Computed values

Within HSE06, Cs4MgCdSn2 (C2/m) (ordered C2/m structure with 33% unlike-atom pairs) (remark: doubtful: it includes the strain energy of another functional's geometry) is found to have an energy relative to the C2/m order with 100% unlike pairs of -8.642 meV/atom.